PBEsol run on Q³ α-cristobalite SiO₂(101) surface (4.9 SiOH nm⁻²), band of the Si-O stretch of OH bonded to Hf and Si (one mode per cell) at the reacting site after the step Hf-O-H* + SiCl4 → Hf-O-SiCl3* + HCl (earlier: HfCl4 binds at O-H and loses Cl as HCl, then H2O replaces the grafted group's Cl with OH, releasing HCl (three times)), 1.6 nm² cell (remark: such values missed their lab check in r2SCAN+rVV10; another conformer than in r2SCAN+rVV10; the product may have lower forms) finished: harmonic frequency = 815 cm^-1